interstitial Ga atom in the vicinity of the a-HfO₂/a-In₃GaZn₂O₈ interface, 2.6 Å into the amorphous In3GaZn2O8 from interface 2, bonded to 4 O at charge +3, Fermi level at the VBM of amorphous In3GaZn2O8, against α-Ga | HSE06 (remark: one site in one model; includes a wider rearrangement of the stack; a hybrid's energy for a metal is a doubtful reference; not checked against measurements) | formation energy of the defect with charge q = +3 -7.57 eV
bare monoclinic HfO2(-111), band of the Si-O stretch of O bonded to two Hf and Si (one mode per cell) at the reacting site after the step SiCl4 → SiCl3* + Cl*, 1.3 nm² cell | PBEsol (remark: not checked against measurements; the product may have lower forms; rough, from few k-points) | integrated IR absorption intensity per cell, summed over both in-plane polarisations 77 km/mol
amorphous Ga-Zn oxide (Ga:Zn = 1:5), O atom (neighbours Zn at 1.95 Å (which has 4 O), Zn at 1.97 Å (4 O), Zn at 1.99 Å (4 O), Zn at 2.01 Å (4 O); 2.16 Å from the defect) at an O vacancy (charge +2; the missing O was bonded to 4 Zn; nearest metals Zn at 2.1 Å, Zn at 2.4 Å, Zn at 2.5 Å, Zn at 2.5 Å and Zn at 3.0 Å) | LAK with a full core hole on r2SCAN geometries (remark: such values missed their lab check; a learned potential made the glass) | O K-edge XAS onset shift vs. the same atom in the defect-free structure 0.05 eV | E_centroid(with defect) − E_centroid(without defect) for the same atom's O K-edge absorption -0.30 eV
WZ Ga₀.₆₇Sc₀.₃₃N(0001) between B-terminated ZrB₂(0001) plates with no voltage across them, 8 cation planes thick, ordered alloy with zigzag chains of the rarer cation, AlB2-type ZrB2 strained to fit the film, abrupt single-domain model | PBEsol on r2SCAN+rVV10 geometries (remark: not checked against measurements) | out-of-plane electric field in the film (negative when opposite to the polarization) 4.9 MV/cm